orthorhombic NpNF (No. 59) / r2SCAN / net magnetic moment μ 1.00 μB per atom
orthorhombic Y2Co3 (No. 64) / r2SCAN / net magnetic moment μ 0.00 μB per atom
monoclinic NaOsOCl4 (No. 12) / r2SCAN+rVV10 / net magnetic moment μ 0.00 μB per atom
Ti5V7 (P-3m1) / r2SCAN / net magnetic moment μ 0.00 μB per atom
cubic Sc2Co21B6 (No. 225) / r2SCAN / net magnetic moment μ 1.00 μB per atom
tetragonal RbNa2CrO4 (No. 121) / r2SCAN+U / net magnetic moment μ 0.00 μB per atom
tetragonal Co4NiPt4 (No. 139) / r2SCAN / net magnetic moment μ 1.14 μB per atom
tetragonal FrCuF3 (No. 140) / r2SCAN / net magnetic moment μ 0.00 μB per atom
orthorhombic Mg2Mn3O8 (No. 31) / r2SCAN+U / net magnetic moment μ 0.69 μB per atom
Mn6Co5Zn (Cmmm) / r2SCAN / net magnetic moment μ 2.24 μB per atom
Ti2PdAuAl2 (P-6m2) / r2SCAN / net magnetic moment μ 0.31 μB per atom
tetragonal MnCu3Au12 (No. 123) / r2SCAN / net magnetic moment μ 0.00 μB per atom